B2GP-PLYP-D3(BJ)//ωB97X-D3(BJ) predicts that gaseous ZnMe(NMe2) (name: (dimethylamido)(methyl)zinc) (remark: not checked against measurements; a structure keeps a stray imaginary mode) has an adiabatic IP of 7.33 eV.
ωB97M-V//ωB97X-D3(BJ) gives gaseous SnOF (name: fluorooxotin) (remark: not checked against measurements; a ground state's spin is unsure) an adiabatic IP of 10.23 eV.